hexagonal close-packed titanium, biaxially strained by +1.5% in the (0001) plane by DFT (LDA) -> wavenumber of the lowest-lying optical phonon at the Brillouin zone centre (negative if imaginary) 118.6 cm^-1
CuPt-ordered GaAlAs2 (R3m) by GFN1-xTB (tight binding) -> wavenumber of the lowest-lying optical phonon at the Brillouin zone centre (negative if imaginary) 44.21 cm^-1
MnO3Pt (R3c) by PET-OMat-S (machine-learned potential) -> wavenumber of the lowest-lying optical phonon at the Brillouin zone centre (negative if imaginary) 138.9 cm^-1
KScTi2O6 (Amm2) by MACE-MPA-0+D3(BJ) (machine-learned potential) -> wavenumber of the lowest-lying optical phonon at the Brillouin zone centre (negative if imaginary) -28.46 cm^-1
NiSi (Pmmn), +2.4% uniaxial strain along [010] by DFT-PBEsol -> wavenumber of the lowest-lying optical phonon at the Brillouin zone centre (negative if imaginary) 173.3 cm^-1
CaFCl (F-43m) by DFT-PBE -> wavenumber of the lowest-lying optical phonon at the Brillouin zone centre (negative if imaginary) 114.7 cm^-1
KBiF6 (P42/mcm) by SevenNet-l3i5 (machine-learned potential) -> wavenumber of the lowest-lying optical phonon at the Brillouin zone centre (negative if imaginary) -34.40 cm^-1
hcp Ru (P63/mmc), +1.5% biaxial strain in the (0001) plane by DFT-PBEsol -> wavenumber of the lowest-lying optical phonon at the Brillouin zone centre (negative if imaginary) 195.0 cm^-1
ferroelectric lithium tantalate (R3c) by DFT-PBEsol -> wavenumber of the lowest-lying optical phonon at the Brillouin zone centre (negative if imaginary) 140.5 cm^-1
Li2CuClBr2 (P3m1) by PET-OMAD-S (machine-learned potential) -> wavenumber of the lowest-lying optical phonon at the Brillouin zone centre (negative if imaginary) -49.60 cm^-1
cristobalite-type BPO4 (I-4) by DFT (r2SCAN) -> wavenumber of the lowest-lying optical phonon at the Brillouin zone centre (negative if imaginary) 237.3 cm^-1
GaInPSb (Pmm2), at the lattice parameters of InGaAsSb by DFT-PBE -> wavenumber of the lowest-lying optical phonon at the Brillouin zone centre (negative if imaginary) 61.30 cm^-1